Within r²SCAN+rVV10, the etch step *Ti + *OH + HBr(g) → *Ti-Br + H2O(g) (HBr turning OH into H2O; once the site has reacted with 1 HBr) on pristine (101) facet of anatase TiO2 (1.16 nm² slab model) is found to have a d(Ti–Br) of the new bond in the product of 2.46 angstrom.